Bis(ethylbenzene)molybdenum adsorbed on α-cristobalite SiO2(101) with 4.9 Cl per nm² (1.63 nm² cell) was studied in HSE06-D3(BJ)//r²SCAN+rVV10 (remark: not checked against measurements), where its molecular adsorption energy (negative if bound) equals -0.74 eV.
Mo(CO)6 adsorbed on W(110), with half a layer of O in threefold hollows (2×1) (1.13 nm² cell) was studied in RPBE//r²SCAN+rVV10 (remark: not checked against measurements; a bond of the adsorbed molecule is much longer than in the gas), where its molecular adsorption energy (negative if bound) equals 1.25 eV.
The reaction Ru(EtCp)(NC4H4) → C11H12NRu* + H* (by C-H scission, on the surface's metal atoms; Ru(EtCp)(NC4H4) = (ethylcyclopentadienyl)(pyrrolyl)ruthenium) at a full inhibitor layer of butanethiol (bound by BuSH → C4H9S* + ½ H2; 5.6 per nm²) on clean (100)-oriented TiN surface (supercell area of 1.78 nm²) was studied in optB88-vdW//r²SCAN+rVV10 (remark: not checked against measurements; a structure isn't fully relaxed; from a constrained structure, not a true saddle; its electronic state is in doubt; the inhibitors move aside, over an unknown barrier; the reference layer relaxed to a lower form), where its barrier height measured from the adsorbed state equals 6.37 eV.
The reaction HfCp(NMe2)3 → C11H22HfN3* + H* (by C-H scission; HfCp(NMe2)3 = (cyclopentadienyl)tris(dimethylamido)hafnium) on clean Cu(100) surface (supercell area of 1.01 nm²) was studied in RPBE//r²SCAN+rVV10 (remark: not checked against measurements), where its reaction energy to the adsorbed products, relative to the separated reactants equals 2.55 eV.
Within r²SCAN+rVV10, the reaction Ru(dmbd)(CO)2* + H2 → RuH(CO)2(dmbd·H)* on amorphous MoO3 with 4.1 OH per nm² (a model of molybdenum's native oxide), carrying the product of Ru(dmbd)(CO)3 → Ru(dmbd)(CO)2* + CO (supercell area of 1.46 nm²) (remark: not checked against measurements; from a constrained structure, not a true saddle; its electronic state is in doubt; one patch of a glass that a learned potential made; the precursor's own reaction is doubtful) is found to have a barrier height measured from the adsorbed state of 0.76 eV and an apparent activation energy relative to the separated reactants of 0.62 eV.
Within optB88-vdW//r²SCAN+rVV10, the reaction Ru(tmm)(CO)3 → C7H5O3Ru* + H* (by C-H scission, on the surface's metal atoms; Ru(tmm)(CO)3 = tricarbonyl(trimethylenemethane)ruthenium) on clean β-Mo₂N-type tetragonal W₂N(001) (supercell area of 1.46 nm²) (remark: not checked against measurements; its electronic state is in doubt; the slab has a lower form) is found to have an energy of the adsorbed products relative to the separated reactants, with surface annealing of -4.35 eV.
The reaction [C6H6N]* + Hf(OiPr)4 → OiPr* + [C6H6N]Hf(OiPr)3 (Hf(OiPr)4 = tetraisopropoxohafnium) at a full inhibitor layer of aniline (bound by aniline + OH* → C6H6N* + H2O; 4.2 per nm²), less one molecule per cell, on amorphous HfO2 with 6.7 OH per nm² (1.19 nm² cell) was studied in ωB97M-V//r²SCAN+rVV10 (remark: not checked against measurements; crowded by its periodic images; from a constrained structure, not a true saddle; one patch of a glass that a learned potential made), where its barrier height measured from the adsorbed state equals 0.48 eV.
The reaction [C4H9S]* + HfCl4 → Cl* + [C4H9S]HfCl3 at a full inhibitor layer of butanethiol (bound by BuSH + OH* → C4H9S* + H2O; 5.8 per nm²) on hydroxylated (0001) surface of hexagonal La₂O₃ with 10.0 OH groups per nm² (1.20 nm² surface unit cell, gas-phase pressure of 10 Pa) was studied in transition-state theory on ωB97M-V//r²SCAN+rVV10 (remark: not checked against measurements; a higher saddle may lie on the way; from a constrained structure, not a true saddle; other bonds change too; the slab has a lower form; the surface has many forms, and lower ones may exist; with estimated vibrations), where its lg(r_net / s⁻¹) per site, competing pathways excluded, T = 150 °C equals -22.3, its lg(r_net / s⁻¹) per site, competing pathways excluded, T = 250 °C equals -18.5 and its lg(r_net / s⁻¹) per site, competing pathways excluded, T = 350 °C equals -15.9.